Simulation summary

* clean (110) facet of Mo, trimethylamine adsorbed, 1.12 nm² supercell, gas pressure 10 Pa: transition-state theory on optB88-vdW//r2SCAN+rVV10 (remark: not checked against measurements) log10(θ) at adsorption-desorption equilibrium for the intact molecule, 250 °C, reactions ignored -1.4
* hydroxylated m-ZrO2(-111) with 4.5 × 10¹⁴ bridging OH/cm², bis(ethylcyclopentadienyl)ruthenium adsorbed on a full inhibitor layer of butanal (bound by butanal + H* → C4H9O*; 3.0 per nm²), less one molecule per cell,, 1.33 nm² supercell, gas pressure 10 Pa: transition-state theory on r2SCAN+rVV10 (remark: not checked against measurements; with estimated vibrations) log10(θ) at adsorption-desorption equilibrium for the intact molecule, 250 °C, reactions ignored -4.2
* bare (100) face of TiN, H2O adsorbed on a full inhibitor layer of ethanol (bound by EtOH → C2H5O* + ½ H2; 6.7 per nm²), 1.78 nm² supercell, gas pressure 10 Pa: transition-state theory on optB88-vdW//r2SCAN+rVV10 (remark: r2SCAN+rVV10 missed its lab check on layers' densities and losses; the reference surface relaxed to a lower form) log10(θ) at adsorption-desorption equilibrium for the intact molecule, 250 °C, reactions ignored -4.3
* amorphous HfO2 film surface with an areal OH density of 6.7/nm², (cyclopentadienyl)tris(dimethylamido)hafnium adsorbed on a full inhibitor layer of (dimethylamino)trimethylsilane (bound by SiMe3(NMe2) + H* → SiC3H9* + C2H7N; 2.5 per nm²), 1.19 nm² supercell, gas pressure 10 Pa: transition-state theory on r2SCAN+rVV10 (remark: not checked against measurements; one patch of a glass that a learned potential made; with estimated vibrations) log10(θ) at adsorption-desorption equilibrium for the intact molecule, 250 °C, reactions ignored -7.8
* amorphous SiO2 film surface with an areal OH density of 4.1/nm², HfCl4 adsorbed on a full inhibitor layer of butylphosphonic acid (bound by BuPO3H2 + OH* → PC4H10O3* + H2O; 3.4 per nm²), 1.45 nm² supercell, gas pressure 10 Pa: transition-state theory on HSE06-D3(BJ)//r2SCAN+rVV10 (remark: not checked against measurements; one patch of a glass that a learned potential made; the slab has a lower form; with estimated vibrations) log10(θ) at adsorption-desorption equilibrium for the intact molecule, 250 °C, reactions ignored 0.0
* clean (110) facet of W, pentakis(dimethylamido)tantalum adsorbed on a full inhibitor layer of butanethiol (bound by BuSH → C4H9* + S* + ½ H2; 2.7 per nm²), 1.48 nm² supercell, gas pressure 10 Pa: transition-state theory on rev-vdW-DF2//r2SCAN+rVV10 (remark: not checked against measurements; with estimated vibrations) log10(θ) at adsorption-desorption equilibrium for the intact molecule, 250 °C, reactions ignored -8.8
* bare Ru(0001), (ethylcyclopentadienyl)(pyrrolyl)ruthenium adsorbed on a full inhibitor layer of aniline (bound by aniline → C6H6N* + ½ H2; 1.9 per nm²), 1.57 nm² cell, gas at 10 Pa: transition-state theory on rev-vdW-DF2//r2SCAN+rVV10 (remark: not checked against measurements; the inhibitors move aside, over an unknown barrier; with estimated vibrations) log10(θ) at adsorption-desorption equilibrium for the intact molecule, 250 °C, reactions ignored 0.0
* AlN(0001) with 3/4 ML NH2 and 1/4 ML NH3 on the top-layer Al atoms, ethanol adsorbed, 1.00 nm² supercell, gas pressure 10 Pa: transition-state theory on ωB97M-V//r2SCAN+rVV10 (remark: not checked against measurements; the polar slab has an unscreened field) log10(θ) at adsorption-desorption equilibrium for the intact molecule, 250 °C, reactions ignored -8.3
* amorphous Al2O3 film surface with an areal OH density of 7.2/nm², MoO2Cl2 adsorbed on a full inhibitor layer of aniline (bound by aniline + OH* → C6H6N* + H2O; 4.5 per nm²), less one molecule per cell,, 1.11 nm² supercell, gas pressure 10 Pa: transition-state theory on r2SCAN+rVV10 (remark: not checked against measurements; one patch of a glass that a learned potential made; the slab has a lower form; with estimated vibrations) log10(θ) at adsorption-desorption equilibrium for the intact molecule, 400 °C, reactions ignored -9.5
* a-Si3N4 with 4.3 NH2/nm² and 4.3 NH/nm², (cyclopentadienyl)tris(dimethylamido)hafnium adsorbed on a full inhibitor layer of hexafluoroacetylacetone (enol) (bound by Hhfac + NH2* → C5HO2F6* + NH3; 1.7 per nm²), less one molecule per cell,, 1.16 nm² supercell, gas pressure 10 Pa: transition-state theory on rev-vdW-DF2//r2SCAN+rVV10 (remark: not checked against measurements; one patch of a glass that a learned potential made; the slab has a lower form; with estimated vibrations) log10(θ) at adsorption-desorption equilibrium for the intact molecule, 250 °C, reactions ignored -6.8
* clean (111) facet of Cu, H2 adsorbed on a full inhibitor layer of iodoethane (bound by EtI → C2H5* + I*; 2.7 per nm²), 1.48 nm² supercell, gas pressure 10 Pa: transition-state theory on rev-vdW-DF2//r2SCAN+rVV10 (remark: r2SCAN+rVV10 missed its lab check on layers' densities and losses) log10(θ) at adsorption-desorption equilibrium for the intact molecule, 250 °C, reactions ignored -7.0
* amorphous Ta2O5 film surface with an areal OH density of 4.7/nm², MoO2Cl2 adsorbed on a full inhibitor layer of (dimethylamino)trimethylsilane (bound by SiMe3(NMe2) + H* → SiC3H9* + C2H7N; 3.9 per nm²), 1.27 nm² supercell, gas pressure 10 Pa: transition-state theory on HSE06-D3(BJ)//r2SCAN+rVV10 (remark: not checked against measurements; one patch of a glass that a learned potential made; the slab has a lower form; with estimated vibrations) log10(θ) at adsorption-desorption equilibrium for the intact molecule, 400 °C, reactions ignored -9.3
* amorphous WO3, OH coverage 4.1 nm⁻² (native WOx model), tetrakis(tert-butoxo)hafnium adsorbed, 1.46 nm² supercell, gas pressure 10 Pa: transition-state theory on HSE06-D3(BJ)//r2SCAN+rVV10 (remark: not checked against measurements; one patch of a glass that a learned potential made) log10(θ) at adsorption-desorption equilibrium for the intact molecule, 250 °C, reactions ignored -4.3
* a-Si2N2O with mixed termination (1.7 NH2 + 3.4 OH + 3.4 NH per nm²), bis(ethylcyclopentadienyl)ruthenium adsorbed, 1.18 nm² supercell, gas pressure 10 Pa: transition-state theory on r2SCAN+rVV10 (remark: not checked against measurements; one patch of a glass that a learned potential made; the slab has a lower form) log10(θ) at adsorption-desorption equilibrium for the intact molecule, 250 °C, reactions ignored -5.2
* bare (110) face of NiAl, tetrakis(dimethylamido)hafnium adsorbed on a full inhibitor layer of aniline (bound by aniline → C6H6N* + ½ H2; 4.3 per nm²), 0.92 nm² supercell, gas pressure 10 Pa: transition-state theory on optB88-vdW//r2SCAN+rVV10 (remark: not checked against measurements; with estimated vibrations) log10(θ) at adsorption-desorption equilibrium for the intact molecule, 250 °C, reactions ignored -6.3